First-principles data

[DFT (r2SCAN)] Zr10AlPb6Sn (P-31m): volume = 23 Å³/atom
[SevenNet-0 (machine-learned potential)] LaFeSi (P4/nmm), -4.5% uniaxial strain along [001]: volume = 20 Å³/atom